| compound | space group | system | theory | remark | result | observed |
|---|---|---|---|---|---|---|
| CuLuSi | P63/mmc | (11-20) slab, 8.1 Å slab | hybrid DFT (HSE06) | - | theoretical band gap 0.00 eV | - |
| GeLa2Ni4Sb3 | P-4m2 | Bi_Sb center (4-fold site), sublattice concentration 1/12 | DFT-LDA | doubtful: it includes the strain energy of another functional's geometry | substitutional energy 0.91 eV | - |
| CaIrO3-type magnesium metasilicate | - | Sn_Mg center, sublattice concentration 1/6 | hybrid DFT (HSE06) | - | theoretical maximum bandgap in the neighbourhood of the Fermi energy 3.540 eV; theoretical energy gap between occupied and unoccupied states 3.540 eV | undoped MgSiO3 (enstatite, Pbca): band gap 8.8 eV (300 K, normal-incidence specular reflectance) |
| Ge4Ta3Zr2 | P21/c | (010) slab, 10.4 Å slab | hybrid DFT (HSE06) | - | work function 3.60 eV | - |
| Sc5Ru4Pt | P4/mmm | (101) surface, 9.4 Å film | DFT (PBEsol) | - | surface energy per unit area 2.39 J/m^2 | - |
| CuO2Sr | Cmcm | W_Cu center, W doping level: 25% | DFT-LDA | - | density of states within about 0.4 eV of the Fermi energy 0.226 states/eV per atom | - |
| IrPdTe3 | Cmc21 | (110) slab, 8.0 Å slab | DFT (r2SCAN) | - | nearest-neighbor distance averaged over all atoms 2.561 angstrom; slab thickness between the outermost nuclei 7.173 angstrom; shortest interatomic distance 2.494 angstrom | - |
| ordered Ga0.125Al0.875As | Amm2 | neutral v_Al center (site 2 of 4), periodic cell with 64 atoms | DD-r2SCANH | - | theoretical maximum bandgap in the neighbourhood of the Fermi energy 1.152 eV; net spin magnetisation per cell 3 μ_B; max. atomic spin moment ms 0.329 μ_B | - |
| HfIn4Pd5 | P4/mmm | (110) slab, 7.0 Å slab | BEEF-vdW | doubtful: it includes the strain energy of another functional's geometry | surface energy per unit area 0.86 J/m^2 | - |
| Ag2In | - | (001) thin film, ~12 Å thick ({0001} of the parent hexagonal lattice), outermost In replaced by Au | DFT (r2SCAN) | doubtful | density of states within about 0.2 eV of the Fermi energy 0.365 states/eV per atom | - |
| AlMgY4Zn2 | R-3m | (10-10) slab, 4.4 Å slab | DFT (r2SCAN) | - | nearest-neighbor distance averaged over all atoms 2.964 angstrom; slab thickness between the outermost nuclei 3.723 angstrom; shortest interatomic distance 2.789 angstrom | - |
| ordered BaCdPBr0.25Cl0.75 | R3m | - | rev-vdW-DF2 | - | ΔHf -1.23 eV per atom | - |
| Mn3Te4Ti2 | Cm | - | DFT (PBEsol) | doubtful | ρ_calc 7.174 g cm⁻³; nearest-neighbor distance averaged over all atoms 2.680 angstrom; a 13.77 angstrom; b-axis length 3.718 angstrom; unit-cell edge length c 9.365 angstrom; interaxial angle β in the conventional cell 131.9 deg | - |
| Al8MgSr3 | R3m | - | AM05 | - | density of states within about 0.4 eV of the Fermi energy 0.554 states/eV per atom | - |
| Mo4Ta3 | R-3m | (10-11) slab, 11.4 Å slab | DFT (r2SCAN) | - | work function 3.84 eV | - |
| ordered Mg0.5Zn0.5Al2O4 | Amm2 | - | DFT (r2SCAN) | - | ΔHf -3.00 eV per atom | - |
| CaO6Ra2W | Fm-3m | (110) slab, 12.0 Å slab | DFT (PBEsol) | doubtful: the cell isn't fully relaxed | theoretical band gap 2.73 eV | - |
| magnesium hexafluorostannate (MgSnF6) | R-3 | (11-20) slab, 5.3 Å slab | HSE12 | doubtful: the cells may differ in a second way, such as a distortion that only some of them made, so their differences needn't come from the stated change | theoretical band gap 8.27 eV | - |
| GeSi5 | C222 | neutral Si vacancy (site 1 of 7), 48-atom cell, Si-rich | hybrid DFT (HSE06) | doubtful: it includes the strain energy of another functional's geometry | defect formation enthalpy ΔHf 4.32 eV | - |
| Sc6In2N | Fm-3m | neutral Kr interstitial, 36-atom cell, from the pure elements | DFT (r2SCAN) | doubtful | defect formation enthalpy ΔHf 6.07 eV | - |
| N2OZr2 | I4/mmm | (101) slab, 7.5 Å slab | HISS | - | theoretical band gap 4.01 eV | - |
| digallium triselenide (Ga2Se3) | C2/m | - | HSE06+D3(BJ) | - | theoretical maximum bandgap in the neighbourhood of the Fermi energy 1.982 eV; theoretical energy gap between occupied and unoccupied states 1.982 eV | Ga2Se3 (phase not stated): band gap 1.98 eV |
| CoIrSiTi | F-43m | (110) slab, 6.3 Å slab | hybrid DFT (HSE06) | not the ground state | theoretical band gap 0.00 eV | - |
| K2Pb2Ge2O7 | P-3 | - | DFT (PBEsol) | - | isotropic shear modulus μ (Hill approximation) 21.07 GPa; polycrystalline Young's modulus (Hill) 54.01 GPa; C11 89.54 GPa; C12 38.29 GPa; C13 18.68 GPa; C33 56.90 GPa | - |